First-principles data

Compound & Theory & Remark & Result \\
\hline
a-Sb–Te–Se–S (15 at.% Sb, 56 at.% Te, 9 at.% Se and 20 at.% S) & r²SCAN+rVV10 & a learned potential made the glass; this method failed its lab check; its conductivities tend to be low & κ$_{AF}$ at 100 K 0.135 W m-1 K-1; κ$_{AF}$ at 150 K 0.140 W m-1 K-1; κ$_{AF}$ at 200 K 0.142 W m-1 K-1; κ$_{AF}$ at 250 K 0.143 W m-1 K-1; κ$_{AF}$ at 400 K 0.144 W m-1 K-1; κ$_{AF}$ at 500 K 0.144 W m-1 K-1 \\
amorphous silicon-carbon-nitrogen (64 at.% Si, 26 at.% C and 10 at.% N, density 2.417 g/cm³) & r²SCAN+rVV10 & a learned potential made the glass; this method failed its lab check; its conductivities tend to be low & κ$_{AF}$ at 100 K 0.387 W m-1 K-1; κ$_{AF}$ at 150 K 0.565 W m-1 K-1; κ$_{AF}$ at 200 K 0.679 W m-1 K-1; κ$_{AF}$ at 250 K 0.751 W m-1 K-1; κ$_{AF}$ at 400 K 0.856 W m-1 K-1; κ$_{AF}$ at 500 K 0.886 W m-1 K-1 \\
a-Si-Mg-O-N (cation ratio Si:Mg = 64:36, N/(N+O) = 0.29) & r²SCAN+rVV10 & a learned potential made the glass; this method failed its lab check; its conductivities tend to be low & κ$_{AF}$ at 600 K 1.37 W m-1 K-1 \\
a-Hf-Si-O-N (cation ratio Hf:Si = 92:8, N/(N+O) = 0.16) & r²SCAN+rVV10 & a learned potential made the glass; this method failed its lab check; its conductivities tend to be low & κ$_{AF}$ at 100 K 0.408 W m-1 K-1; κ$_{AF}$ at 150 K 0.556 W m-1 K-1; κ$_{AF}$ at 200 K 0.670 W m-1 K-1; κ$_{AF}$ at 250 K 0.754 W m-1 K-1; κ$_{AF}$ at 400 K 0.893 W m-1 K-1; κ$_{AF}$ at 500 K 0.936 W m-1 K-1 \\